First-principles data

harmonic transition-state theory on optB88-vdW//rev-vdW-DF2 gives the N-transfer step from adsorbed NBN to the Ru(10-15) surface, NBN* → BN* + N* (remark: the same calculation in rev-vdW-DF2 missed its lab check on barriers; the barrier may be too low, as DFT didn't follow the whole path) a decadic logarithm of the forward rate coefficient in s⁻¹ at 200 °C of 0.5, a decadic logarithm of the forward rate coefficient in s⁻¹ at 300 °C of 2.7, a decadic logarithm of the forward rate coefficient in s⁻¹ at 400 °C of 4.2 and a log10 of the reverse rate constant in s⁻¹ at 300 °C, per site at unit coverages of -2.5.